Relaxed structures from a DFT study of Pd on Mg's site in MgZn7Se8 (F-43m)

They can include metastable forms and reference structures, such as a clean host or a free molecule. Learned potentials proposed many of the starting structures, and made any amorphous part.

A periodic cell (Mg3PdSe32Zn28, atomic moments summing to 1.6 μB), relaxed in r2SCAN with forces of up to 0.20 eV/Å left:
64
Lattice="0 11.4043 0 -11.4043 0 0 0 0 11.4043" pbc="T T T"
Zn -2.823 2.828 0.009
Zn -2.9 8.503 0.007
Zn -8.575 8.58 0.008
Pd -0.032 11.364 0.108
Se -4.267 1.42 1.419
Se -9.906 1.496 1.378
Se -1.415 4.284 1.418
Se -9.983 7.136 1.419
Se -7.118 9.986 1.419
Se -7.147 4.254 1.461
Se -4.272 7.127 1.484
Se -1.548 9.86 1.488
Zn -8.574 0.001 2.82
Zn -11.402 2.828 2.819
Zn -5.693 2.844 2.84
Zn -8.559 5.708 2.838
Zn -0.031 8.534 2.85
Zn -2.858 5.677 2.866
Zn -5.723 8.54 2.865
Zn -2.872 11.374 2.854
Se -1.418 1.412 4.248
Se -7.164 1.456 4.22
Se -9.946 4.237 4.22
Se -9.991 9.983 4.246
Se -4.276 4.256 4.287
Se -7.144 7.122 4.286
Se -1.471 7.141 4.258
Se -4.26 9.928 4.26
Zn -11.397 0.003 5.687
Mg -5.705 0.006 5.708
Zn -2.825 2.833 5.691
Zn -8.546 2.855 5.678
Mg -11.395 5.697 5.709
Zn -5.698 5.7 5.699
Zn -2.857 8.54 5.713
Zn -8.566 8.576 5.687
Se -9.966 1.437 7.104
Se -7.122 4.279 7.118
Se -4.276 7.119 7.139
Se -1.417 9.985 7.117
Se -4.208 1.45 7.165
Se -1.438 4.219 7.162
Se -9.951 7.195 7.164
Se -7.181 9.962 7.162
Zn -5.672 2.855 8.531
Zn -8.544 5.73 8.53
Zn -2.827 5.688 8.542
Zn -5.706 8.571 8.537
Zn -8.554 0.037 8.562
Zn -11.37 2.843 8.564
Zn -0.009 8.582 8.581
Zn -2.82 11.392 8.581
Se -4.214 4.23 9.941
Se -7.17 7.19 9.94
Se -7.095 1.447 9.96
Se -1.383 1.437 9.97
Se -9.954 4.304 9.957
Se -1.427 7.13 9.976
Se -9.96 10.02 9.964
Se -4.272 9.974 9.974
Zn -5.694 0.003 11.393
Zn -8.511 2.89 11.366
Zn -11.395 5.706 11.391
Mg -5.704 5.698 11.383

A periodic cell (Mg3PdSe32Zn28, charge +2), relaxed in r2SCAN with forces of up to 0.23 eV/Å left:
64
Lattice="0 11.4043 0 -11.4043 0 0 0 0 11.4043" pbc="T T T"
Zn -2.828 2.834 0.009
Mg -5.713 5.692 0.004
Zn -2.828 8.532 0.007
Zn -8.606 8.575 0.05
Se -10.058 1.376 1.355
Se -4.238 1.391 1.399
Se -7.189 4.188 1.433
Se -1.423 4.284 1.402
Se -9.983 7.104 1.429
Se -7.131 9.984 1.409
Se -4.238 7.164 1.459
Se -1.348 9.858 1.539
Zn -5.7 2.816 2.817
Zn -0.071 2.838 2.838
Zn -8.541 5.672 2.832
Zn -8.597 11.343 2.828
Zn -2.883 5.676 2.853
Zn -5.724 8.528 2.851
Zn -2.836 11.386 2.864
Zn -11.378 8.432 2.96
Se -7.186 1.431 4.187
Se -9.943 4.2 4.196
Se -4.245 9.927 4.224
Se -1.43 1.414 4.276
Se -4.307 4.253 4.257
Se -7.145 7.114 4.275
Se -1.498 7.107 4.28
Se -9.972 9.952 4.29
Zn -8.525 2.847 5.668
Zn -2.88 2.846 5.685
Mg -11.38 5.695 5.697
Zn -5.718 5.687 5.693
Zn -2.888 8.528 5.706
Zn -8.529 8.552 5.729
Zn -11.389 11.402 5.688
Mg -5.714 11.386 5.701
Se -9.963 1.443 7.082
Se -7.134 4.28 7.119
Se -1.492 4.272 7.121
Se -4.316 7.132 7.137
Se -1.427 9.984 7.1
Se -4.227 1.453 7.178
Se -9.945 7.196 7.193
Se -7.187 9.963 7.211
Zn -11.324 2.969 8.427
Zn -5.725 2.839 8.538
Zn -2.886 5.703 8.544
Zn -0.072 8.556 8.55
Zn -8.594 0.046 8.56
Zn -8.522 5.736 8.552
Zn -5.698 8.58 8.583
Zn -2.822 11.379 8.555
Se -1.304 1.548 9.843
Se -4.235 4.209 9.933
Se -9.954 4.307 9.949
Se -7.139 1.422 9.973
Se -1.431 7.116 9.974
Se -7.186 7.215 9.969
Se -10.061 10.048 10.012
Se -4.229 9.992 9.999
Zn -5.708 -0.001 11.382
Pd -0.202 0.004 11.389
Zn -8.596 2.829 11.356
Zn -11.39 5.693 11.381

A periodic cell (Mg3PdSe32Zn28, charge +2, atomic moments summing to 1.5 μB), relaxed in r2SCAN with forces of up to 0.18 eV/Å left:
64
Lattice="0 11.4043 0 -11.4043 0 0 0 0 11.4043" pbc="T T T"
Zn -2.892 2.878 0.047
Mg -5.697 5.706 0.011
Zn -8.526 8.513 0.047
Se -9.959 1.444 1.423
Se -4.295 1.433 1.425
Se -1.43 4.292 1.424
Se -9.969 7.108 1.426
Se -7.109 9.972 1.426
Se -1.413 9.991 1.406
Se -7.172 4.228 1.46
Se -4.219 7.18 1.46
Zn -2.858 0.043 2.84
Zn -0.051 2.856 2.848
Zn -11.361 8.545 2.839
Zn -8.546 11.355 2.847
Zn -5.717 2.853 2.865
Zn -8.549 5.683 2.863
Zn -2.861 5.713 2.869
Zn -5.686 8.539 2.87
Se -7.184 1.454 4.228
Se -9.948 4.217 4.228
Se -1.445 7.189 4.22
Se -4.212 9.956 4.221
Se -1.417 1.423 4.274
Se -4.274 4.273 4.278
Se -7.127 7.125 4.277
Se -9.975 9.982 4.273
Zn -11.395 0.002 5.7
Zn -8.564 2.837 5.706
Zn -2.85 2.848 5.701
Zn -5.705 5.694 5.699
Mg -0.009 5.707 5.695
Zn -8.549 8.548 5.703
Zn -2.854 8.546 5.691
Mg -5.696 11.392 5.695
Se -9.981 1.421 7.132
Se -7.128 4.271 7.109
Se -4.27 7.128 7.118
Se -1.416 9.987 7.127
Se -4.221 1.458 7.173
Se -1.446 4.223 7.168
Se -9.943 7.181 7.177
Se -7.177 9.954 7.171
Zn -5.701 2.856 8.532
Zn -8.543 5.696 8.534
Zn -2.858 5.683 8.532
Zn -5.714 8.539 8.533
Zn -8.544 0.038 8.553
Zn -11.368 2.855 8.553
Zn -0.044 8.539 8.555
Zn -2.863 11.361 8.554
Se -4.241 4.237 9.936
Se -7.166 7.162 9.937
Se -7.115 1.436 9.971
Se -1.451 1.466 9.989
Se -9.966 4.283 9.969
Se -1.424 7.113 9.976
Se -9.937 9.953 9.987
Se -4.286 9.977 9.975
Pd -11.377 0.026 11.379
Zn -5.712 0.004 11.398
Zn -8.532 2.868 11.36
Zn -11.394 5.687 11.397
Zn -2.866 8.535 11.358

A periodic cell (Mg3PdSe32Zn28, charge +4), relaxed in r2SCAN with forces of up to 0.21 eV/Å left:
64
Lattice="0 11.4043 0 -11.4043 0 0 0 0 11.4043" pbc="T T T"
Mg -5.689 5.713 0.016
Zn -2.904 2.895 0.078
Zn -8.509 8.5 0.078
Se -1.374 10.029 1.293
Se -4.307 1.432 1.419
Se -1.428 4.295 1.431
Se -9.972 7.097 1.419
Se -4.193 7.208 1.444
Se -7.107 9.974 1.431
Se -9.962 1.442 1.453
Se -7.168 4.234 1.469
Zn -2.852 0.079 2.831
Zn -11.324 8.553 2.832
Zn -5.712 2.863 2.886
Zn -0.047 2.894 2.885
Zn -8.542 5.688 2.884
Zn -2.857 5.733 2.871
Zn -5.67 8.545 2.869
Zn -8.51 11.356 2.882
Se -7.174 1.468 4.247
Se -1.436 7.218 4.194
Se -4.184 9.965 4.194
Se -1.411 1.426 4.265
Se -9.932 4.225 4.25
Se -4.261 4.289 4.28
Se -7.11 7.136 4.278
Se -9.973 9.991 4.265
Zn -8.561 2.835 5.732
Zn -2.852 2.844 5.705
Zn -5.704 5.694 5.711
Mg -0.025 5.71 5.694
Zn -8.555 8.546 5.7
Zn -2.845 8.555 5.68
Mg -5.692 11.376 5.694
Zn -0.003 11.396 5.695
Se -9.998 1.403 7.142
Se -7.126 4.271 7.122
Se -4.262 7.138 7.109
Se -1.416 9.986 7.125
Se -4.232 1.462 7.168
Se -1.448 4.205 7.181
Se -9.938 7.171 7.169
Se -7.197 9.951 7.181
Zn -5.719 2.835 8.54
Zn -8.56 5.681 8.537
Zn -2.868 5.672 8.525
Zn -5.728 8.531 8.524
Zn -0.054 8.511 8.524
Zn -2.891 11.35 8.523
Zn -8.555 0.04 8.559
Zn -11.361 2.847 8.557
Se -4.24 4.221 9.928
Se -7.181 7.163 9.929
Se -7.134 1.42 9.986
Se -1.476 1.411 10.023
Se -9.978 4.266 9.983
Se -1.42 7.099 9.955
Se -9.992 9.926 10.022
Se -4.301 9.98 9.953
Zn -2.878 8.522 11.283
Pd -11.35 0.052 11.374
Zn -8.52 2.881 11.365
Zn -0.004 5.679 11.395
Zn -5.718 11.394 11.395

A periodic cell (Mg3PdSe32Zn28, charge -1, atomic moments summing to 0.8 μB), relaxed in r2SCAN with forces of up to 0.22 eV/Å left:
64
Lattice="0 11.4043 0 -11.4043 0 0 0 0 11.4043" pbc="T T T"
Zn -2.883 8.527 0.029
Pd -0.037 11.387 0.051
Se -4.273 1.425 1.417
Se -9.902 1.456 1.359
Se -1.416 4.281 1.409
Se -9.971 7.129 1.416
Se -7.099 9.977 1.423
Se -7.148 4.252 1.463
Se -4.265 7.124 1.482
Se -1.512 9.881 1.468
Zn -8.575 0.02 2.795
Zn -11.374 2.798 2.768
Zn -5.699 2.833 2.84
Zn -8.574 5.69 2.841
Zn -0.037 8.551 2.824
Zn -2.847 11.364 2.822
Zn -2.83 5.687 2.854
Zn -5.695 8.551 2.865
Se -1.412 1.418 4.235
Se -7.171 1.457 4.231
Se -9.956 4.218 4.222
Se -9.982 9.985 4.239
Se -4.276 4.27 4.265
Se -7.144 7.125 4.269
Se -1.46 7.151 4.26
Se -4.243 9.94 4.263
Zn -11.398 0.001 5.682
Mg -5.708 0.006 5.698
Zn -8.578 2.829 5.699
Zn -2.828 2.842 5.671
Mg -11.389 5.7 5.697
Zn -5.705 5.702 5.686
Zn -8.569 8.574 5.681
Zn -2.825 8.569 5.721
Se -9.988 1.421 7.136
Se -4.226 1.465 7.135
Se -1.455 4.244 7.134
Se -7.136 4.278 7.101
Se -4.274 7.133 7.11
Se -7.173 9.954 7.148
Se -1.405 10.002 7.144
Se -9.956 7.195 7.159
Zn -5.685 2.855 8.52
Zn -8.562 5.719 8.526
Zn -2.832 5.706 8.526
Zn -5.699 8.572 8.529
Zn -2.823 0.045 8.59
Zn -0.033 2.838 8.576
Zn -11.375 8.606 8.621
Zn -8.573 11.387 8.587
Se -7.099 1.44 9.95
Se -4.251 4.27 9.912
Se -7.147 7.161 9.915
Se -1.477 1.511 9.963
Se -9.966 4.292 9.952
Se -1.432 7.134 9.973
Se -9.911 9.972 10.015
Se -4.268 9.974 9.963
Zn -5.689 0.002 11.384
Zn -8.525 2.871 11.378
Zn -2.866 2.864 11.378
Zn -11.397 5.706 11.388
Mg -5.709 5.703 11.391
Zn -8.535 8.556 11.388

A periodic cell (Mg3PdSe32Zn28, charge +1, atomic moments summing to 0.8 μB), relaxed in r2SCAN with forces of up to 0.25 eV/Å left:
64
Lattice="0 11.4043 0 -11.4043 0 0 0 0 11.4043" pbc="T T T"
Zn -2.856 2.861 0.044
Zn -8.542 8.547 0.042
Pd -11.39 0.01 0.254
Se -9.826 1.578 1.292
Se -1.561 9.845 1.341
Se -4.284 1.423 1.42
Se -1.414 4.303 1.412
Se -9.98 7.12 1.421
Se -7.1 9.987 1.412
Se -7.121 4.283 1.477
Se -4.281 7.121 1.486
Zn -11.403 2.838 2.779
Zn -0.022 8.546 2.805
Zn -8.568 11.398 2.78
Zn -2.857 11.384 2.808
Zn -5.695 2.846 2.862
Zn -8.557 5.71 2.863
Zn -2.855 5.688 2.874
Zn -5.714 8.545 2.875
Se -1.403 1.409 4.206
Se -7.187 1.454 4.214
Se -9.949 4.218 4.216
Se -1.46 7.172 4.231
Se -4.232 9.945 4.231
Se -9.997 9.999 4.207
Se -4.262 4.257 4.289
Se -7.148 7.142 4.29
Zn -11.397 0.008 5.668
Zn -8.571 2.832 5.701
Zn -2.818 2.82 5.678
Zn -5.704 5.699 5.679
Mg -0.002 5.701 5.701
Zn -8.584 8.586 5.68
Zn -2.843 8.562 5.701
Mg -5.705 11.401 5.701
Se -9.991 1.413 7.13
Se -7.126 4.277 7.099
Se -4.275 7.128 7.106
Se -1.404 10.001 7.124
Se -4.187 1.435 7.169
Se -1.435 4.197 7.166
Se -9.969 7.217 7.17
Se -7.209 9.97 7.168
Zn -5.669 2.854 8.505
Zn -8.551 5.733 8.505
Zn -2.849 5.676 8.511
Zn -5.729 8.555 8.51
Zn -8.581 0.027 8.596
Zn -11.379 2.824 8.594
Zn -0.039 8.585 8.602
Zn -2.82 11.366 8.603
Se -7.088 1.448 9.938
Se -4.217 4.222 9.927
Se -9.958 4.316 9.937
Se -7.183 7.186 9.925
Se -1.442 7.104 9.954
Se -4.301 9.962 9.953
Se -1.386 1.406 10.073
Se -9.997 10.015 10.071
Zn -8.422 2.983 11.296
Zn -2.966 8.439 11.344
Zn -5.696 0.01 11.376
Zn -11.393 5.708 11.376
Mg -5.698 5.707 11.363

A periodic cell (Mg3PdSe32Zn28, charge +1, atomic moments summing to 2.3 μB), relaxed in r2SCAN with forces of up to 0.20 eV/Å left:
64
Lattice="0 11.4043 0 -11.4043 0 0 0 0 11.4043" pbc="T T T"
Zn -2.864 2.854 0.042
Mg -5.693 5.709 0.006
Zn -8.546 8.537 0.043
Se -4.29 1.427 1.425
Se -7.169 4.232 1.447
Se -1.425 4.286 1.424
Se -9.974 7.111 1.426
Se -4.214 7.185 1.443
Se -7.115 9.977 1.426
Se -1.418 9.985 1.419
Se -9.953 1.451 1.464
Zn -2.845 0.041 2.846
Zn -11.361 8.557 2.844
Zn -5.71 2.859 2.857
Zn -0.042 2.858 2.867
Zn -8.541 5.689 2.858
Zn -2.853 5.717 2.851
Zn -5.682 8.547 2.851
Zn -8.542 11.364 2.866
Se -7.17 1.46 4.234
Se -9.943 4.231 4.234
Se -1.445 7.184 4.215
Se -4.217 9.956 4.216
Se -1.426 1.429 4.289
Se -4.271 4.285 4.268
Se -7.115 7.13 4.268
Se -9.97 9.974 4.287
Zn -8.547 2.853 5.708
Zn -2.862 2.861 5.708
Zn -5.7 5.7 5.698
Mg -0.005 5.71 5.694
Zn -8.538 8.539 5.709
Zn -2.856 8.543 5.682
Zn -11.402 11.402 5.704
Mg -5.693 11.397 5.694
Se -9.976 1.426 7.12
Se -7.12 4.279 7.124
Se -4.271 7.128 7.117
Se -1.428 9.975 7.113
Se -4.236 1.461 7.171
Se -1.448 4.23 7.167
Se -9.94 7.166 7.173
Se -7.171 9.954 7.17
Zn -11.374 2.847 8.549
Zn -2.863 5.682 8.54
Zn -5.715 8.537 8.539
Zn -0.042 8.534 8.539
Zn -2.867 11.363 8.539
Zn -8.555 0.029 8.552
Zn -5.711 2.848 8.555
Zn -8.551 5.688 8.555
Se -4.235 4.226 9.947
Se -7.175 7.167 9.945
Se -7.124 1.422 9.979
Se -1.462 1.448 9.951
Se -9.979 4.275 9.978
Se -1.429 7.111 9.969
Se -9.956 9.939 9.952
Se -4.288 9.972 9.968
Pd -11.38 0.025 11.381
Zn -8.552 2.848 11.374
Zn 0 5.694 11.399
Zn -2.842 8.557 11.36
Zn -5.704 11.399 11.4

A periodic cell (Mg3PdSe32Zn28, charge +3, atomic moments summing to 2.3 μB), relaxed in r2SCAN with forces of up to 0.19 eV/Å left:
64
Lattice="0 11.4043 0 -11.4043 0 0 0 0 11.4043" pbc="T T T"
Zn -2.889 2.868 0.042
Mg -5.704 5.702 0.001
Zn -8.539 8.513 0.039
Se -9.972 1.449 1.42
Se -4.298 1.422 1.414
Se -1.434 4.282 1.427
Se -9.978 7.103 1.417
Se -7.13 9.975 1.421
Se -1.42 9.981 1.417
Se -7.178 4.223 1.45
Se -4.227 7.181 1.457
Zn -2.868 0.042 2.846
Zn -5.724 2.84 2.849
Zn -0.045 2.854 2.857
Zn -8.558 5.676 2.856
Zn -2.877 5.694 2.858
Zn -11.363 8.528 2.854
Zn -5.718 8.533 2.855
Zn -8.561 11.356 2.851
Se -7.189 1.454 4.218
Se -9.951 4.222 4.225
Se -1.464 7.179 4.212
Se -4.223 9.943 4.206
Se -1.429 1.427 4.276
Se -4.29 4.267 4.267
Se -7.136 7.119 4.269
Se -9.979 9.975 4.278
Zn -8.564 2.843 5.698
Zn -2.874 2.848 5.7
Zn -5.719 5.686 5.693
Mg -0.013 5.704 5.694
Zn -8.557 8.532 5.708
Zn -2.873 8.534 5.693
Mg -5.703 11.391 5.694
Zn -0.023 11.388 5.696
Se -9.986 1.415 7.103
Se -7.134 4.266 7.11
Se -4.286 7.121 7.115
Se -1.43 9.972 7.123
Se -4.229 1.459 7.178
Se -1.461 4.222 7.163
Se -9.946 7.168 7.173
Se -7.182 9.95 7.167
Zn -8.563 0.032 8.543
Zn -5.723 2.848 8.543
Zn -11.37 2.855 8.531
Zn -8.55 5.689 8.537
Zn -2.876 5.681 8.538
Zn -5.726 8.532 8.54
Zn -0.038 8.527 8.539
Zn -2.863 11.363 8.548
Se -4.245 4.227 9.935
Se -7.176 7.16 9.937
Se -7.127 1.421 9.97
Se -1.441 1.468 9.977
Se -9.98 4.282 9.967
Se -1.432 7.115 9.964
Se -9.953 9.956 9.976
Se -4.286 9.974 9.966
Pd -11.391 0.022 11.383
Zn -8.549 2.861 11.361
Zn -0.022 5.686 11.402
Zn -2.87 8.532 11.362
Zn -5.72 11.388 11.4

A periodic cell (Mg3PdSe32Zn28, charge -2), relaxed in r2SCAN with forces of up to 0.19 eV/Å left:
64
Lattice="0 11.4043 0 -11.4043 0 0 0 0 11.4043" pbc="T T T"
Zn -8.576 2.816 0.031
Zn -2.823 8.571 0.034
Pd -10.994 11.004 0.03
Zn -9.229 9.234 0.428
Se -9.921 1.422 1.448
Se -4.264 1.412 1.384
Se -7.119 4.245 1.427
Se -1.415 4.262 1.385
Se -10.008 7.125 1.448
Se -4.249 7.119 1.424
Se -1.417 9.925 1.433
Se -7.131 10.02 1.463
Zn -11.369 2.804 2.779
Zn -5.674 2.841 2.811
Zn -8.519 5.707 2.806
Zn -2.854 5.667 2.813
Zn -5.718 8.515 2.805
Zn -2.818 11.343 2.77
Zn -8.534 0.084 2.887
Zn -0.091 8.518 2.864
Se -1.419 1.406 4.232
Se -9.919 4.232 4.178
Se -4.237 9.909 4.181
Se -7.098 1.493 4.278
Se -4.25 4.245 4.266
Se -7.106 7.101 4.259
Se -1.496 7.097 4.267
Se -9.97 9.959 4.253
Zn -2.819 2.812 5.697
Zn -8.543 2.883 5.681
Mg -11.398 5.625 5.662
Zn -5.68 5.67 5.691
Zn -8.561 8.53 5.682
Zn -2.891 8.527 5.68
Zn -11.398 11.377 5.671
Mg -5.629 11.382 5.673
Se -9.971 1.449 7.062
Se -7.101 4.266 7.126
Se -9.928 7.07 7.083
Se -4.272 7.094 7.122
Se -7.089 9.907 7.076
Se -1.458 9.958 7.069
Se -4.189 1.42 7.175
Se -1.432 4.193 7.165
Zn -8.497 0.018 8.442
Zn -0.027 8.487 8.443
Zn -5.675 2.818 8.538
Zn -2.829 5.669 8.538
Zn -2.759 0.004 8.639
Zn -0.024 2.752 8.618
Zn -8.487 5.736 8.591
Zn -5.757 8.463 8.586
Se -9.842 9.837 9.585
Se -7.123 1.415 9.95
Se -4.195 4.189 9.925
Se -1.419 7.116 9.948
Se -9.958 4.259 9.955
Se -7.209 7.19 10.001
Se -4.276 9.943 9.954
Se -1.294 1.294 10.055
Zn -2.752 2.745 11.328
Mg -5.704 5.699 11.3
Zn -11.379 5.698 11.371
Zn -5.706 11.371 11.37

A periodic cell (Mg3PdSe32Zn28, charge -2), relaxed in r2SCAN:
64
Lattice="0 11.4043 0 -11.4043 0 0 0 0 11.4043" pbc="T T T"
Zn -8.597 2.872 0.026
Zn -2.849 8.607 0.032
Pd -11.269 11.256 0.188
Se -9.965 1.527 1.439
Se -4.287 1.464 1.413
Se -1.452 4.304 1.407
Se -9.991 7.17 1.412
Se -7.156 10.021 1.417
Se -7.162 4.298 1.454
Se -4.28 7.182 1.454
Se -1.502 9.968 1.454
Zn -8.631 0.086 2.789
Zn -11.386 2.869 2.811
Zn -5.726 2.875 2.836
Zn -8.585 5.736 2.836
Zn -2.864 5.734 2.833
Zn -5.732 8.598 2.833
Zn -0.045 8.638 2.797
Zn -2.851 11.39 2.813
Se -7.17 1.492 4.248
Se -1.471 7.187 4.237
Se -4.278 9.974 4.249
Se -1.443 1.464 4.251
Se -9.963 4.292 4.253
Se -4.292 4.31 4.266
Se -7.148 7.165 4.262
Se -9.994 10.025 4.258
Mg -5.711 0.041 5.701
Zn -0.027 0.035 5.698
Zn -8.588 2.87 5.701
Zn -2.865 2.876 5.69
Zn -5.726 5.734 5.695
Mg -0.032 5.729 5.702
Zn -8.581 8.599 5.682
Zn -2.86 8.59 5.69
Se -10 1.457 7.132
Se -7.148 4.308 7.121
Se -9.956 7.18 7.13
Se -4.29 7.161 7.117
Se -7.162 9.973 7.132
Se -1.446 10.012 7.126
Se -4.254 1.492 7.16
Se -1.479 4.269 7.157
Zn -2.804 0.096 8.612
Zn -0.093 2.811 8.61
Zn -5.728 2.874 8.555
Zn -8.587 5.734 8.556
Zn -2.865 5.734 8.554
Zn -11.372 8.612 8.566
Zn -5.723 8.592 8.551
Zn -8.599 11.385 8.573
Se -4.252 4.262 9.937
Se -7.165 7.18 9.937
Se -9.965 9.982 9.928
Se -1.372 1.383 10.039
Se -7.157 1.459 9.967
Se -10.007 4.302 9.961
Se -1.441 7.172 9.961
Se -4.285 10.015 9.962
Zn -2.803 2.807 11.33
Zn -5.722 0.032 11.394
Mg -5.706 5.724 11.388
Zn -0.024 5.735 11.396
Zn -8.609 8.63 11.359

A periodic cell (Mg7PdSe64Zn56, atomic moments summing to 1.6 μB), relaxed in r2SCAN:
128
Lattice="-11.4043 0 11.4043 0 11.4043 11.4043 -11.4043 11.4043 0" pbc="T T T"
Zn -2.825 2.828 0.018
Zn -8.579 8.579 0.015
Pd -11.395 11.402 0.232
Zn -8.548 5.706 2.85
Zn -5.699 2.856 2.85
Se -9.994 9.989 4.228
Se -12.819 12.814 4.228
Se -4.267 4.281 4.262
Se -7.123 7.137 4.262
Zn -2.836 2.846 5.665
Zn -8.541 2.863 5.694
Zn -5.689 5.718 5.682
Zn -14.262 8.548 5.714
Zn -8.561 8.574 5.665
Zn -11.407 11.405 5.683
Zn -8.553 14.256 5.702
Se -7.112 4.29 7.11
Se -4.271 7.133 7.116
Se -9.943 7.177 7.139
Se -12.829 9.98 7.125
Se -7.174 9.95 7.143
Se -9.984 12.824 7.123
Se -15.633 12.864 7.14
Se -12.859 15.632 7.141
Zn -5.682 2.863 8.524
Zn -8.54 5.727 8.524
Zn -2.85 5.691 8.524
Zn -11.401 8.557 8.547
Zn -5.713 8.559 8.528
Zn -14.254 11.411 8.548
Zn -8.559 11.405 8.549
Zn -8.587 0.019 8.596
Zn -11.386 2.818 8.598
Zn -14.255 5.695 8.566
Zn -17.119 8.558 8.569
Zn -0.02 8.579 8.59
Zn -2.821 11.392 8.598
Zn -11.407 14.252 8.55
Zn -5.697 14.252 8.559
Zn -8.559 17.114 8.561
Se -7.161 7.168 9.936
Se -9.946 9.943 9.947
Se -12.863 12.86 9.949
Se -15.64 15.643 9.933
Se -9.96 4.302 9.961
Se -12.829 7.133 9.977
Se -15.678 9.981 9.977
Se -4.302 9.964 9.969
Se -18.511 12.847 9.963
Se -7.136 12.826 9.978
Se -9.982 15.673 9.978
Se -12.845 18.502 9.965
Zn -8.481 2.928 11.372
Zn -11.393 5.713 11.396
Mg -5.709 5.691 11.382
Zn -2.938 8.467 11.365
Zn -14.256 8.558 11.404
Zn -8.552 8.554 11.404
Zn -17.102 11.418 11.398
Mg -11.405 11.4 11.406
Zn -5.712 11.4 11.404
Zn -14.257 14.257 11.405
Zn -8.557 14.255 11.406
Zn -11.411 17.1 11.405
Mg -5.701 17.103 11.402
Se -12.823 4.288 12.825
Se -9.976 7.13 12.837
Se -18.528 9.989 12.823
Se -7.135 9.974 12.839
Se -15.681 12.834 12.836
Se -4.283 12.822 12.829
Se -21.258 12.963 12.819
Se -12.838 15.676 12.84
Se -9.984 18.522 12.831
Se -12.957 21.255 12.794
Se -15.649 7.164 12.858
Se -12.864 9.945 12.867
Se -9.949 12.86 12.866
Se -7.16 15.645 12.861
Se -18.534 15.68 12.89
Se -15.693 18.522 12.889
Zn -11.383 2.859 14.221
Zn -14.25 5.716 14.248
Zn -17.102 8.566 14.246
Zn -19.961 11.436 14.218
Zn -2.857 11.376 14.225
Zn -11.435 19.953 14.227
Zn -11.405 8.556 14.259
Zn -14.256 11.409 14.257
Zn -8.556 11.409 14.26
Zn -17.106 14.255 14.273
Zn -11.405 14.257 14.259
Zn -19.961 17.114 14.271
Zn -14.266 17.097 14.274
Zn -17.124 19.952 14.271
Se -15.647 9.95 15.647
Se -7.156 12.861 15.648
Se -9.944 15.649 15.647
Se -12.859 7.161 15.651
Se -9.981 9.979 15.686
Se -12.832 12.829 15.686
Se -18.563 12.857 15.659
Se -21.353 15.651 15.659
Se -15.682 15.667 15.712
Se -18.549 18.535 15.712
Se -12.871 18.555 15.661
Se -15.655 21.339 15.657
Zn -14.251 8.562 17.099
Zn -8.572 8.565 17.132
Mg -17.095 11.411 17.116
Zn -11.404 11.41 17.112
Zn -14.252 14.244 17.132
Mg -22.803 17.114 17.116
Zn -17.114 17.106 17.122
Mg -11.407 17.088 17.123
Mg -17.119 22.803 17.121
Se -12.831 9.978 18.535
Se -9.972 12.835 18.531
Se -18.539 15.673 18.549
Se -15.63 12.845 18.6
Se -12.854 15.619 18.604
Se -15.689 18.527 18.554
Se -21.367 18.581 18.596
Se -18.591 21.359 18.6
Se -12.792 12.78 21.439
Se -15.633 15.625 21.367
Se -18.585 18.576 21.369
Se -21.429 21.409 21.425
